compound, space group, method, result
InLi2AsI6, "R-3, rhombohedral", HSE06, computed band gap 2.08 eV
SrCaN4, C2, PBEsol, bulk modulus 70 GPa